Task: estimate the transition-state theory on r²SCAN+rVV10 result for the etch step (*Ge)SiCl3 + Cl(g) → *Ge• + SiCl4(g) (Cl• breaking the last Si-Ge back bond, from the Si side; once the site has reacted with 2 Cl2; Ge in place of three of the site's Si neighbours) on Si(100)-(2×1):Cl with one Cl on each dimer atom (1.18 nm² cell) (remark: this method missed its lab check on barriers; a lower path may exist; includes the strain of a crowded layer; semilocal DFT tends to lower or remove radicals' barriers; without the halogen atom's spin-orbit coupling).
Answer: log10 of the reaction rate per free site (s⁻¹) from the gas at 1 Torr and 25 °C 3.2, log10 of the reaction rate per free site (s⁻¹) from the gas at 1 Torr and 250 °C 3.9 and log10 of the reaction rate per free site (s⁻¹) from the gas at 1 Torr and 600 °C 4.3

Task: estimate the transition-state theory on HSE06-D3(BJ)//r²SCAN+rVV10 result for the etch step (*NH)3SiF + H2O(g) → (*NH)2SiF(OH) + *NH2 (H2O breaking the Si-N back bond; NH in place of three of the site's O neighbours) on α-cristobalite SiO2(101) with 4.9 single silanols per nm² (1.63 nm² cell) (remark: r2SCAN+rVV10 missed its lab check on barriers).
Answer: log10 of the reaction rate per free site (s⁻¹) from the gas at 1 Torr and 25 °C -12.9, log10 of the reaction rate per free site (s⁻¹) from the gas at 1 Torr and 250 °C -6.7, log10 of the reaction rate per free site (s⁻¹) from the gas at 1 Torr and 600 °C -3.3, log10 of the first-order rate constant in s⁻¹ for reaction of the adsorbed reactant at 25 °C -12.9, log10 of the first-order rate constant in s⁻¹ for reaction of the adsorbed reactant at 250 °C -2.2 and log10 of the first-order rate constant in s⁻¹ for reaction of the adsorbed reactant at 600 °C 3.4

Q: What does transition-state theory on r²SCAN+rVV10 give for the etch step Cl2(g) → 2 Cl (together on the site's own Si), with the surface's Ge-Si (the named bond) and Si-Cl parted (the first reaction of Cl2 near the Si-Ge back bond of (*Ge)(*Si)SiCl2; once the site has reacted with 1 Cl2) on Cl-terminated Si0.5Ge0.5(100)-(2×1) surface with one Cl per dimer atom (1.22 nm² cell) (remark: this method missed its lab check on barriers; a higher saddle may lie on the way; another bond may react more easily; includes the strain of a crowded layer; one random arrangement of the alloy)?
A: The log10 of the reaction rate per free site (s⁻¹) from the gas at 1 Torr and 25 °C is -7.3, the log10 of the reaction rate per free site (s⁻¹) from the gas at 1 Torr and 250 °C is -3.1, the log10 of the reaction rate per free site (s⁻¹) from the gas at 1 Torr and 600 °C is -0.7, the log10 of the first-order rate constant in s⁻¹ for reaction of the adsorbed reactant at 25 °C is -0.8 and the log10 of the first-order rate constant in s⁻¹ for reaction of the adsorbed reactant at 250 °C is 4.5.